Computed values

At the harmonic transition-state theory on rev-vdW-DF2 level, the cyclo[CH(SiI2)CHCHCHCH]* → cyclo[CH(SiI)CHCHCHCH]* + I* step on NiSi(010) (mixed Ni/Si termination, axes b < a < c) (remark: this method missed its lab check on barriers) shows a common logarithm of the rate constant of the back reaction in s⁻¹ per site, at 300 °C and unit coverages of 9.0.
According to one-shot HSE06 on r2SCAN+rVV10 orbitals and geometries, a vacuum-separated ZrO2 (111) slab containing 6 cation planes and constructed from the non-centrosymmetric orthorhombic structure (space group Pca2_1) (P ∥ c, 1×2 supercell of area 92 Å², 2 OH⁻/H⁺ adsorbate pairs on the +/− polar faces, 2 Y on Zr sites plus 1 V_O, dopants in the first cation layer at the − face) (remark: not checked against measurements; includes a lasting rearrangement of the host; sensitive to the arrangement of H; the k-mesh can miss a band edge) has an ionization potential E_vac − E_VBM at the positively polarized surface of 7.25 eV, an ionization energy (IE) at the face with negative polarization charge of 6.58 eV, a χ (P⁺ surface) of 1.85 eV, an electron affinity χ of the negatively poled surface of 1.18 eV and a theoretical band gap (counting any surface states) of 5.40 eV.
At the PBEsol on HSE06 geometries level, N on O's site next to N on O's site in rutile SnO2 (P42/mnm) (charge +2, spin 1, about C1 symmetry, nucleus: Sn with 5 O at 2.01 to 2.06 Å and 1 N at 2.34 Å, 2.34 Å from the atom with the most spin) shows a Voronoi spin population of the atom of 0.040 electrons.
According to r2SCAN, Hf-site Ba complexed with a H interstitial in monoclinic hafnia (spin state with total moment 1 μB for defect charge -2 and 0 μB for defect charge -3) (remark: one charge is never the lowest (negative U); the host also self-traps holes; such barriers missed their lab check, and real ones can be far lower) has a nonradiative hole capture barrier in the Marcus approximation, charge state -3 before capture of 0.01 eV.
According to PBEsol, rocksalt-structured ZnO with substitutional Mn at a cation fraction of 8.33% (fully relaxed, single Zn44Mn4O48 SQS) (remark: the same calculation in r2SCAN+rVV10 missed its lab check; a structure has almost no gap, so the k-mesh may be too coarse) has a relative energy (wurtzite phase = 0) of 208.9 meV per formula unit.
According to PBEsol on rescaled r2SCAN geometries, a freestanding 0.59-nm-diameter nanowire oriented along the [111] direction of Mo3Si (trimolybdenum silicide) (Pm-3n, No. 223) (wire stoichiometry Mo12Si4, 16 atoms in the 1D unit cell, temperature 300 K, axial current flow) (remark: not checked against measurements; functionals differ widely on its moments) has a ballistic-limit conductance (chemical potential shift Δμ = -0.2 eV) of 0.786 G₀, a ballistic-limit conductance (chemical potential shift Δμ = -0.1 eV) of 0.415 G₀, a ballistic-limit conductance (chemical potential shift Δμ = +0.1 eV) of 0.567 G₀ and a ballistic-limit conductance (chemical potential shift Δμ = +0.2 eV) of 0.393 G₀.
According to LAK on r2SCAN geometries, an H atom (neighbours Zn at 1.69 Å (which has 4 O), In at 1.78 Å (4 O); nearest O at 2.60 and 2.62 Å) at an O vacancy holding one H (charge 0; as H on metal; the missing O was bonded to 2 In, 1 Ga and 1 Zn; nearest metals In at 2.1 Å, Zn at 2.2 Å, In at 2.3 Å, Ga at 3.2 Å and Ga at 3.4 Å) in a-InGaZnO4 cooled at a rate of 270 × 10¹² K/s (remark: a learned potential made the glass; it may ionize in a larger cell; this form is never the stable one in HSE06) has a l = 0 component of the spin population in the atom's PAW augmentation sphere of 0.014 electrons.
At the r2SCAN on HSE06 geometries level, O-site S complexed with a Zn monovacancy in wurtzite zinc(II) oxide (P63mc, No. 186) (charge -1, spin 1/2, about Cs symmetry, nucleus: Zn with 4 O at 1.90 to 2.03 Å, 4.14 Å from the atom with the most spin, mean of 2 alike) (remark: this charge is never the stable one) shows a ⁶⁷Zn electric quadrupole coupling e²qQ/h of -14.2 MHz and a Voronoi spin population of the atom of 0.004 electrons.
According to PBEsol on HSE06 geometries, Ga-site Mn complexed with Ga-site Sc in wurtzite gallium(III) nitride (P63mc, No. 186) (charge +1, spin 3/2, about Cs symmetry, nucleus: Mn with 4 N at 1.85 to 1.96 Å, part of the defect and with the most spin) (remark: not checked against measurements) has a ⁵⁵Mn quadrupole coupling constant CQ of -70.8 MHz.
According to transition-state theory on r2SCAN+rVV10, the reaction O-WCl4* + H2S → O-WCl3(SH)* + HCl (co-reactant's ligand exchange; following O-H* + WCl5 → O-WCl4* + HCl; the grafted W is bonded to one O and one OH of the surface) on α-cristobalite SiO2(101) surface with a single-silanol density of 4.9 nm⁻² (surface cell area 1.63 nm²) (remark: this method missed its lab check on barriers; the products lie above the transition state; the saddle may be that of another motion) has a log10 of the rate coefficient in s⁻¹ for crossing the barrier out of the adsorbed state at 400 °C of 7.7.
According to PBEsol, the Ti adatom on Si/Ti-terminated C54 TiSi2(100) (unreconstructed (1×1) termination, lattice setting a < b < c) (remark: the same calculation in r2SCAN missed its lab check on pure metals' adatoms; a lower path may exist; may depend on the cell's size; may not be converged with the cell's size; uses lower magnetic states in which it wasn't relaxed; this ideal face wouldn't be stable in equilibrium; the path runs obliquely to this direction) has a diffusion barrier Em along [0-11] of 2.03 eV, an E_f + Em, diffusion ∥ [0-11], stoichiometric, 300 °C of 2.19 eV and a diffusion barrier along [0-11] measured from the lowest-energy metastable state on the pathway of 1.00 eV.
According to HISS, a Mo interstitial in sapphire (aluminum oxide) (spin state with total moment 2 μB for defect charge +4 and 3 μB for defect charge +3) (remark: the same atoms are lower as another defect; an unsure charge correction; from an extrapolated curve; such barriers missed their lab check, and real ones can be far lower) has a classical h⁺ capture barrier (CCD curve crossing, q_initial = +3) of 0.11 eV.
At the r2SCAN+rVV10 level, TiO2:Y (rutile, 2 Y_Ti + 1 V_O in 8 f.u.) ((110) film commensurately strained to a MoO2 substrate, minimum-energy configuration among those examined, P1, ideal rutile axes ordered a ≤ b) (remark: not checked against measurements; the rutile cell is partly reconstructed; an anion lies between two sites, so this means little; functionals give different space groups; for one orientation of the dopants; the film keeps a shear from its dopants' order; undoped rutile TiO2 comes out much too soft; includes local shifts around the defects) shows a point-charge polarization with formal ionic charges of 29.5 μC/cm2.
At the transition-state theory on r2SCAN+rVV10 level, one H2 molecule in vitreous LaAlO3 (at one cell's bottleneck, in a ring of 2 Al, 4 La and 6 O atoms, centred 1.61 Å from the nearest atom of the undisturbed glass, closest contact H to O 1.61 Å) (remark: not checked against measurements; a learned potential made the glass; bonds of the glass change; for the intact gas, which may also react with the glass; uncertain by an order of magnitude or more; a real film may be far more permeable) shows a log₁₀[P/(mol m⁻¹ s⁻¹ Pa⁻¹)] (that cell, dilute gas, 25 °C) of -40.5, a log₁₀[P/(mol m⁻¹ s⁻¹ Pa⁻¹)] (that cell, dilute gas, 200 °C) of -30.6 and a log₁₀[P/(mol m⁻¹ s⁻¹ Pa⁻¹)] (that cell, dilute gas, 400 °C) of -25.7.
According to r2SCAN on r2SCAN+rVV10 geometries, a C atom (in C4H10AlO; bonded to H, O and 2 C) of the adsorbed product of the step AlMe2(OiPr) → AlMe(OiPr)* + Me* on Ir(111) (clean surface) (surface coverage 0.98 nm⁻²) (remark: the product may have lower forms) has a Q_Bader of C (ground state) of 0.48 e, a final-state Bader charge of C, including the core-hole charge of -0.57 e and a core-hole-induced increase in the adsorbate's Bader electron count (overestimates CT) of 0.48.
At the r2SCAN+rVV10 level, a C atom (in C4H10Ga; bonded to 3 H and C; C-C 1.53 Å) of the adsorbed product of the step O-H* + GaEt3 → O-GaEt2* + C2H6 on hydroxylated β-Ga2O3(010) (5.8 terminal OH/nm², 5.8 bridging OH/nm²) (surface coverage 0.73 nm⁻²) (remark: the product may have lower forms) shows a shortest C-H bond distance of 1.09 Å, a longest C–H bond length of 1.10 Å and a vertical offset Δz from the highest non-H atom of the pre-adsorption surface of 1.3 Å.
According to r2SCAN, the bound Br–vacancy pair, with the vacancy on the Al site, in AuAl2 (purple gold) (Fm-3m, No. 225) (Br with 4 Au and 6 Al neighbors, including Al vacancy formation, chemical potentials from gaseous Br2 for Br and the pure element for Al) (remark: not checked against measurements) has a solution energy without ZPE correction of 2.34 eV and a heat of solution with zero-point correction of 2.35 eV.
According to LDA, polar orthorhombic (Pca21) HfO2 with Ca on 6.25% of the cation sites and Ta on 12.5% of the cation sites (stress-free, one quasi-random Hf26Ta4Ca2O64 cell, single domain, axis 1 the long one and 3 along the polarization as counted from fluorite) (remark: not checked against measurements) has a piezoelectric stress constant e33 of -1.23 C/m², a piezoelectric stress constant e31 of -1.28 C/m², a piezoelectric stress constant e32 of -1.31 C/m², a piezoelectric stress constant e15 of -0.06 C/m² and a piezoelectric stress constant e24 of 0.90 C/m².
At the DD-RSH-CAM level, Ge-site Be in alpha-quartz germania (P3121, No. 152) shows a PL band width W(300 K) for electron capture by the 0 state of 0.83 eV.
According to PBE0-D3(BJ)//ωB97X-D3(BJ), the gas-phase ligand exchange SiH2ClCH2CH3 + Zn(C2H5)2 → SiH2(CH2CH3)2 + Zn(C2H5)Cl (remark: not checked against measurements) has an enthalpy barrier at 298 K with respect to the free reactants on the singlet potential energy surface of 81.8 kJ/mol.
According to LAK on r2SCAN geometries, an H atom (neighbours Zn at 1.80 Å (which has 4 O), In at 1.98 Å (5 O), Zn at 2.07 Å (4 O), Zn at 2.17 Å (3 O); nearest O at 2.40 and 2.47 Å) at an O vacancy holding one H (charge -1; as H on metal; the missing O was bonded to 1 Ga and 2 Zn; nearest metals Zn at 1.6 Å, Ga at 1.6 Å, Zn at 2.6 Å, Zn at 2.7 Å and Zn at 3.4 Å) in amorphous In-Ga-Zn-O (In:Ga:Zn = 2:1:1) (remark: such values missed their lab check, which had only other elements; a learned potential made the glass; it may ionize in a larger cell; metals trap two of the electrons, and in HSE06 such forms are almost never as stable as charge +1) has a ²H QCC (C_Q) of -0.026 MHz and an asymmetry parameter η of the electric field gradient tensor of 0.11.
According to LAK on r2SCAN geometries, a Ga atom (bonded to 4 O at 1.81 to 1.94 Å) (the lower in coupling of 2 such) in amorphous Ga-Zn oxide (Ga:Zn = 2:1) (defect-free, quenched sample 7) (remark: such values missed their lab check; a learned potential made the glass) has a C_Q(⁷¹Ga) of 18.4 MHz.
At the HISS level, Ga vacancy point defect near the junction of GaN(0001) and Al0.5Ga0.5N lattice-coherent with it in the plane (4.1 Å into Al0.5Ga0.5N from interface 1, Ga-face (0001) GaN against Al0.5Ga0.5N, site bonded to 4 N) (remark: one site in one model; the same calculation in HSE06 missed its lab check) shows a (0/-1) charge transition level above the VBM of GaN of 1.68 eV, a (-1/-2) charge transition level above the VBM of GaN of 2.22 eV and a (-2/-3) charge transition level above the VBM of GaN of 2.64 eV.
According to r2SCAN, substitutional Bi complexed with substitutional C in diamond-cubic germanium (spin state with total moment 1 μB for defect charge 0 and 0 μB for defect charge -1) (remark: one charge would lose its carrier to a band; this method missed its lab check) has a (0/-1) charge transition level above the VBM of 0.45 eV and a (0/-1) charge transition level below the CBM of -0.01 eV.
According to PBEsol on r2SCAN geometries, an Sn atom inserted into amorphous La2O3 (charge state +2, EF at midgap, averaged over the lowest-energy site of each cell) (remark: not checked against measurements; a learned potential made the glass; the glass settled further in some cells; this method may prefer other sites) has an E_sol (ref. bulk Sn) of -0.56 eV and an E_sol (ref. free Sn atom) of -4.13 eV.
According to r2SCAN with half a core hole, an O atom (of a hydroxyl; neighbours Ga at 1.93 Å (which has 4 O), Zn at 2.06 Å (4 O), In at 2.31 Å (6 O); H at 0.982 Å; 0.98 Å from the defect) at interstitial H (charge +1; as a hydroxyl; nearest metals Ga at 2.4 Å, Zn at 2.5 Å, Ga at 2.7 Å, Zn at 2.8 Å and In at 2.9 Å) in amorphous In-Ga-Zn-O (In:Ga:Zn = 1:1:2) (remark: such values missed their lab check; a learned potential made the glass) has an O K-edge XAS onset shift vs. the same atom in the defect-free structure of 2.31 eV and a change in oxygen K-edge X-ray absorption centroid energy from that of the same atom without the defect of 1.35 eV.
At the PBEsol on HSE06 geometries level, Si-site Sc complexed with a F interstitial in 4H-silicon carbide (P63mc, No. 186) (4H polytype, charge -1, spin 1/2, on the quasi-cubic site of Si, about C1 symmetry, nucleus: Si with 1 F at 1.88 Å and 4 C at 1.89 to 1.97 Å, 1.92 Å from the atom with the most spin) (remark: this charge is never the stable one; the isotropic part lacks core polarization) shows a ²⁹Si isotropic hf coupling (Axx + Ayy + Azz)/3 of 17.6 MHz and a b(²⁹Si) (A∥ = a + 2b) of -0.40 MHz.
At the HSE06 on r2SCAN+rVV10 geometries level, monoclinic Hf0.5Zr0.5O2, space group P21/c, anion-doped with nitrogen (3.12% of anion sites) and containing 1.56% compensating oxygen vacancies (εxx = εyy = 0% referred to the polar phase's (111) plane, this phase's own lowest-energy orientation, one SQS realization, Hf16Zr16O61N2) (remark: not checked against measurements; the monoclinic phase is strongly distorted) shows a theoretical band gap (counting any defect levels) of 4.79 eV.
According to optB88-vdW//rev-vdW-DF2, PtF6/Pt(111) (remark: the same calculation in rev-vdW-DF2 missed its lab check) has a surface binding energy of the adsorbate, Eb (negative if bound) of -3.43 eV and an E_form (ref. Pt(s), HF(g), H2(g)) of 4.83 eV.
At the rev-vdW-DF2 level, an ordered monolayer of the carboxylic acid C5H10O2 (R-COOH → RCOO* + ½ H2, R = butyl) on bare Nb(110) (4.34 molecules per nm², 1 per cell) (remark: not checked against measurements) shows a work function Φ of the uncoated substrate of 4.68 eV.
At the r2SCAN+rVV10 level, a shorted capacitor of wurtzite Al0.86Sc0.14N (0001) between N-ended WN(0001) electrodes (8 cation planes thick, ordered alloy with zigzag chains of the rarer cation, NiAs-type WN strained to fit the film, abrupt single-domain model) (remark: not checked against measurements; an electrode reconstructed) shows a P⊥ (E = 0, mid-film structure, vs. layered hexagonal) of 124.3 μC/cm2, a D at the film center of 125.1 μC/cm2 and an out-of-plane strain at the film centre with respect to bulk constrained to the same in-plane lattice of 0.1 %.
At the HSE06-D3//r2SCAN+rVV10 level, HNMe2 adsorbed on bare zinc-blende ZnS(110) (molecular adsorption, coverage 0.82 nm⁻²) (remark: the same calculation in r2SCAN+rVV10 missed its lab check) shows an adsorption energy, negative when adsorption is favourable of -1.47 eV.